DFT results

Crystal & Symmetry & System & Theory & Result \\
\hline
hexagonal BN & - & point defect Co_i & r2SCAN+rVV10 & closest cobalt–nitrogen distance, charge state +1 2.24 Å; closest cobalt–boron distance, charge state 0 2.05 Å; closest cobalt–boron distance, charge state -1 1.92 Å \\
YAl3N4 & Cm & point defect Co_Al, ordered alloy, Wyckoff position 2a, coordinated by 4 N at an average distance of 1.96 Å & hybrid DFT (HSE06) & closest cobalt–nitrogen distance, charge state +2 1.87 Å; Co dopant offset from the lattice site at q = +2 0.05 Å; closest cobalt–nitrogen distance, charge state +1 1.90 Å; Co dopant offset from the lattice site at q = +1 0.12 Å; closest cobalt–nitrogen distance, charge state 0 1.94 Å; Co dopant offset from the lattice site at q = 0 0.03 Å \\